{"compound": "In2GaAlP4", "space_group": "Pc", "system": "Si on P's site", "method": "the study of a defect (r2SCAN+rVV10, against HSE06's band edges)", "defect's formation energy in mid-gap, under the growth that favours it [eV]": 0.93}
{"compound": "ordered K0.5Na0.5AlTeSe", "space_group": "C2/c", "method": "r2SCAN+rVV10", "density [g/cm³]": 3.61, "energy above competing phases [meV/atom]": 20, "cohesive energy [eV/atom]": 3.56}
{"compound": "GdZr6MoO16", "space_group": "I422", "method": "r²SCAN", "remark": "the magnetic order is undecided", "net moment [μB per atom]": 0.3}
{"compound": "Ca3Cu4WO8", "space_group": "C2/m", "method": "HSE06", "calculated band gap [eV]": 2.4}
{"compound": "ordered RhGe0.5Si0.5", "space_group": "Pmc21", "method": "r²SCAN", "volume [Å³ per atom]": 14}
{"compound": "ScZr4ZnSb2", "space_group": "I4/mcm", "method": "r2SCAN+rVV10", "volume [Å³ per atom]": 21}
{"compound": "body-centered cubic V(211) surface", "method": "r²SCAN", "surface energy [J/m²]": 3.0, "measured": "V (bcc, Im-3m): mean surface energy 2.5 J/m²"}
{"compound": "CsHg", "space_group": "P-1", "system": "(100) surface", "method": "r²SCAN", "remark": "on (100), O next to Cs, H to Cs and Hg", "barrier to splitting adsorbed H2O in r2SCAN [eV]": 0.87, "barrier to splitting gaseous H2O in r2SCAN [eV]": 0.30, "energy of H2O's fragments side by side in r2SCAN [eV]": -0.56, "transition-state energy for splitting H2O in r2SCAN [eV]": 0.3}
{"compound": "Y4RhSe3(221) surface", "space_group": "Cmcm", "method": "r²SCAN", "surface energy [J/m²]": 0.8}
{"compound": "NiIrGe2", "space_group": "P21/m", "method": "r²SCAN", "net moment [μB per atom]": 0.0}
{"compound": "NiIrP6", "space_group": "Pmmn", "method": "r²SCAN", "energy of formation [eV per atom]": -0.5}
{"compound": "Cu3AgBe4", "space_group": "P4/mmm", "system": "neutral missing copper atom (VCu), Cu-rich", "method": "r²SCAN", "defect formation energy [eV]": 1.1}